Computed values

| crystal | symmetry | system | method | remark | result |
|---|---|---|---|---|---|
| rhombohedral SnAl6Ga3LiAs10 | R3m | - | HSE06 | - | theoretical band gap 1.6 eV |
| rhombohedral MgLi2Se2 | R3m | bands: hse06, direction: fastest, kelvin: 300, field: 100, length: 50, alpha: 0.63 | ensemble Monte Carlo (on r2SCAN's valleys corrected by HSE06, with an input set by hand) | with an input chosen by hand | maximum drift velocity of electrons 1.35 10⁷ cm/s; field at which electrons reach 90% of their maximum velocity 96 kV/cm; fall of the electrons' velocity between the field of its maximum and twice that field 11 %; drift velocity of electrons at 100 kV/cm 1.24 10⁷ cm/s; mean energy of electrons at 100 kV/cm 0.104 eV; mean velocity of electrons over their first 50 nm at 100 kV/cm 1.22 10⁷ cm/s |